DFT results

compound	space group	system	theory	result
CuRhSe4 (copper rhodium selenide)	P21/c	spin-orbit: if heavy	linear response in r2SCAN	λ_ep 0.38
Ni12B3P	Pm	-	PBEsol	ρ 8.38 g/cm3; signed distance to the hull of all other phases (positive above) 13 meV/atom; electronic density of states at the Fermi level N(E_F) 0.61 per eV per atom